Computed values

hexagonal NiCo4Ho [P-6m2] by r2SCAN → shear modulus G 49 GPa, elastic modulus 133 GPa
Pd5Zn2As [Pbam] by r2SCAN → shear modulus G 40 GPa, elastic modulus 111 GPa
Ba5Au2O8 [I4/mmm] by r²SCAN+rVV10 → shear modulus G 38 GPa, elastic modulus 100 GPa
La2SnSb [R-3m] by r²SCAN+rVV10 → shear modulus G 15 GPa, elastic modulus 42 GPa
tetragonal W2ThSi2C [P4/mmm] by r²SCAN+rVV10 → shear modulus G 116 GPa, elastic modulus 295 GPa
orthorhombic AlZn2O2N [Cmc21] by r2SCAN → shear modulus G 66 GPa, elastic modulus 175 GPa
tetragonal Ni2TlSe2 [I4/mmm] by r2SCAN → shear modulus G 20 GPa, elastic modulus 53 GPa
orthorhombic Sn4Mg4Ca3 [Immm] by r²SCAN+rVV10 → shear modulus G 32 GPa, elastic modulus 78 GPa